First-principles data

1. reaction MoH2Cp2* + O* → MoH2(Cp)* + cyclo[CH(O)CHCHCHCH]* on Mo(110) precovered with 11.4 O per nm², 1.75 nm² surface supercell: optB88-vdW//rev-vdW-DF2 (remark: the same calculation in rev-vdW-DF2 missed its lab check on clean surfaces' barriers; an adsorbate's ring lies on the surface, and has nearly left its metal; the layer rearranges into a lower form than its reference; the layer has a lower arrangement that the search missed; the barrier may be far too high, as the path may not begin at the reactant's lowest pose; the barrier may be too low, as DFT didn't follow the whole path; DFT didn't follow the whole path) activation barrier from the separately adsorbed reactants 1.92 eV
2. bare Ta(110), surface Ta atom (bonded to 10 Ta, and to 2 O of the adsorbate; level with the adsorbate-free surface's top heavy atom) beside intact adsorbed hexafluoroacetylacetone (enol), coverage 0.81 per nm²: r2SCAN on r2SCAN+rVV10 geometries Bader charge of Ta (ground state) 0.46 e, Bader charge of Ta (with the core hole, counting its charge) -0.23 e
3. HfSiO4 (I41/amd), Gd on Si's site: DD-RSH-CAM (remark: this method missed its lab check) lowest stable charge -1 e
4. bare Cu2O(111), reaction TiCl4 → TiCl3* + Cl* (dissociative adsorption), 1.24 nm² cell: r2SCAN+rVV10 (remark: not checked against measurements; includes a rearrangement of the surface; other bonds change too) adsorption energy before reaction (negative if bound) -3.10 eV
5. Re (P63/mmc), K on Re's site: RPBE on r2SCAN geometries (remark: not checked against measurements; may not be converged with the cell's size) solution energy (against bulk K) 7.97 eV
6. ferroelectric orthorhombic HfO₂, carbon dopant on an oxygen site, on O bonded to 4 Hf at 2.18 Å on average, magnetization 0 μB per cell at charge +4 and 1 μB per cell at charge +3, not the lowest-energy form at charge +3: DFT-HSE06 (remark: it has rearranged away from the named sites; such values missed their lab check) relaxation energy (charge +4, from the geometry of charge +3) 1.39 eV, Huang Rhys factor (charge +4, from the geometry of charge +3) 67, effective phonon energy (charge +4, along the +4/+3 configuration coordinate) 17 meV, effective phonon energy (charge +3, along the +4/+3 configuration coordinate) 18 meV, emission width at 0 K (hole capture at charge +3) 0.47 eV
7. aqueous Sc-O scission with H₂O₂ as the etching species (no O-O cleavage, ScF₂(H₂O)-OSc(OH)₂(H₂O) cluster for Sc₂O₃), extra explicit waters: 3, etchant: 1 M, path: new group binds to the metal first: ωB97M-V/C-PCM//B3LYP-D4 (remark: this method missed its lab check; includes the metal's uptake of water; the metal may hold too few waters; forms with a further bridge, which can be much lower, were left out) Gibbs energy of the product complex relative to the separated reactants (25 °C) -99.1 kJ/mol
8. antipolar orthorhombic Pbca HfO₂ with cation fractions of 3.12% yttrium and 3.12% vanadium, unstressed, disorder represented by a single Hf₃₀YVO₆₄ quasirandom cell: DFT-PBEsol (remark: not checked against measurements) energy relative to the polar Pca21 phase -13.1 meV per formula unit
9. Si(110) slab with H atoms on the remaining surface sites, band of the rock of SiH3 bonded to Si (mixed with the motion of the slab's own bonds; 2 modes per cell) at the reacting site after the step SiH4(g) → SiH3* + H* (at two bonded surface atoms (bare Si and bare Si)), 1.3 nm² supercell: rev-vdW-DF2 (remark: not checked against measurements; the product may have lower forms) infrared intensity (per cell, field normal to the surface) 1.0 km/mol
10. Sb on Si's site near the interface of pseudomorphic Si0.75Ge0.25 on Si(001), 2.0 Å into the Si from interface 1, at a site bonded to 4 Si: DFT-HSE06 (remark: one site in one model; shallow levels aren't counted) stable charge across the gap of Si0.75Ge0.25 1 e
11. rutile TiO₂, gallium dopant on a titanium site neighboring a gallium dopant on a titanium site, charge -1, spin 1/2, about C2 symmetry, nucleus: Ga with 6 O at 1.93 to 2.04 Å, part of the defect, 2.04 Å from the atom with the most spin, mean of 2 alike: DFT-HSE06 (remark: this charge is never the stable one; the isotropic part lacks core polarization) principal ⁶⁹Ga hyperfine value (smallest in size) -52.7 MHz, principal ⁶⁹Ga hyperfine value (middle in size) -53.1 MHz, principal ⁶⁹Ga hyperfine value (largest in size) -55.2 MHz
12. InGaZnO4 (P2/m), Sn on Ga's site next to W on In's site, with its cations ordered, on the In site with 6 O neighbours at a mean 2.19 Å, net spin 1 μB at charge +3 and 2 μB at charge +2: DFT-HSE06 (remark: the same atoms are lower as another defect; the pair isn't bound at some charges; such energies were too low in their lab check) vertical photoionization energy (electron release from charge +2) 1.62 eV, vertical emission energy if radiative (hole capture at charge +2) 1.40 eV